First-principles data

Task: estimate the HSE06 result for tetragonal BaCoCl4 (I41/amd, no. 141).
Answer: calculated band gap 4.80 eV

Q: What does HSE06 give for Cu3(SeO3)2Cl2 (P-1)?
A: The calculated band gap is 3.13 eV.

Task: estimate the r2SCAN result for monoclinic LiSrBiS3 (P21/m, no. 11).
Answer: calculated band gap 2.21 eV

Task: estimate the HSE06 result for CaHfO3 (R-3c).
Answer: calculated band gap 5.86 eV

Task: estimate the HSE06 result for monoclinic Gd4OsCl4 (C2/c, no. 15).
Answer: calculated band gap 1.11 eV

Q: What does HSE06 give for tetragonal Li2EuGeSe4 (I-42m, no. 121)?
A: The calculated band gap is 1.80 eV.

Q: What does HSE06 give for monoclinic Mn3Cr2O8 (C2/m, no. 12)?
A: The calculated band gap is 2.88 eV.

Task: estimate the HSE06 result for monoclinic Si3PH9 (P21/c, no. 14).
Answer: calculated band gap 5.08 eV